Calculated properties

## K2Au [P63/mmc], (21-30) surface
r2SCAN+rVV10 results
remark: perhaps lowered by a distortion
surface formation energy: 0.09 J/m²

## BLaPd4 (210) surface [Pnma]
r²SCAN results
surface formation energy: 1.41 J/m²

## BeCo2Si (210) surface [Fm-3m]
r²SCAN results
surface formation energy: 2.86 J/m²

## Mg9Sb2Te6 (001) surface [P-42m]
r2SCAN+rVV10 results
remark: may be polar
surface formation energy: 1.05 J/m²

## As2Se3 (40-1) surface [C2/m]
r2SCAN+rVV10 results
surface formation energy: 0.28 J/m²

## AlCaLaO6Ti (111) surface [Pc]
r²SCAN results
surface formation energy: 1.41 J/m²

## As2LaLi3 (01-12) surface [P-3m1]
r²SCAN results
surface formation energy: 0.71 J/m²

## SSe5 (310) surface [C2]
r2SCAN+rVV10 results
surface formation energy: 0.20 J/m²

## B3CaN (111) surface [P21/c]
r²SCAN results
surface formation energy: 1.52 J/m²

## InHf4S8 [F-43m], (111) surface
r²SCAN results
surface formation energy: 0.55 J/m²

## F4KNOTh2 (001) surface [I-4m2]
r2SCAN+rVV10 results
surface formation energy: 0.64 J/m²

## WNi2P4 [P-6m2], (10-10) surface, no spin
r²SCAN results
surface formation energy: 1.24 J/m²

## AuHg2 (20-23) surface [P63/mmc]
r2SCAN+rVV10 results
remark: perhaps lowered by a distortion
surface formation energy: 0.49 J/m²

## Mg5Al2Te8 [I-4m2], (112) surface
r2SCAN+rVV10 results
surface formation energy: 0.43 J/m²

## Be8Hg30Se40SnTc (100) surface [P1]
r2SCAN+rVV10 results
surface formation energy: 0.39 J/m²

## Zr4MoGe3 [I4/mcm], (110) surface
r²SCAN results
surface formation energy: 1.91 J/m²

## Ag6Al8S15 [F23], (331) surface
r2SCAN+rVV10 results
remark: perhaps lowered by a distortion
surface formation energy: 0.40 J/m²

## AgCsHfTe3 (001) surface [P21/m]
r2SCAN+rVV10 results
surface formation energy: 0.36 J/m²

## MgPd2Zn (100) surface [I4/mmm]
r²SCAN results
surface formation energy: 1.42 J/m²

## AsNa3Se3 (301) surface [P213]
r2SCAN+rVV10 results
surface formation energy: 0.43 J/m²

## Nb8Se16Tl11 (0001) surface [R3m]
r2SCAN+rVV10 results
surface formation energy: 0.23 J/m²

## AgAl2LiO8Zn4 (320) surface [Pm]
r²SCAN results
surface formation energy: 0.98 J/m²

## CaN8Na8W2Zn (10-1) surface [C2]
r²SCAN results
surface formation energy: 1.08 J/m²

## Al11LiNa10O22 (021) surface [Cm]
r²SCAN results
surface formation energy: 1.44 J/m²

## calcite-type BGaO3 (01-18) surface
r²SCAN results
surface formation energy: 1.15 J/m²

## MnN32NbSr24W6 (011) surface [Cm], non-spin-polarized
r²SCAN results
remark: may be polar
surface formation energy: 0.73 J/m²

## NiZnAs [P-42m], (210) surface, no spin
r²SCAN results
surface formation energy: 0.79 J/m²

## GaIr2O6 (010) surface [Cmmm]
r²SCAN results
surface formation energy: 0.77 J/m²

## K2Se2Zn (100) surface [Ibam]
r²SCAN results
surface formation energy: 0.30 J/m²

## Os3Si2Ti (0001) surface [P-3m1]
r²SCAN results
surface formation energy: 2.44 J/m²

## Bi4Ti3O12 [Pc], (100) surface
r²SCAN results
surface formation energy: 0.86 J/m²

## Cs2Se3Sn (010) surface [C2/m]
r²SCAN results
surface formation energy: 0.13 J/m²